Compound; Case; Theory; Remark; Substitutional tungsten energy relative to the most stable tungsten state there [eV]
W diffusion along the coincidence interface of Ir(111) with Ti-terminated TiN(111); matched at 16:13 surface cells, rotated by 13.9°, TiN strained by 0.8% and 0.8%; RPBE; "the same calculation in r2SCAN missed its lab check; an idealized interface"; 0.00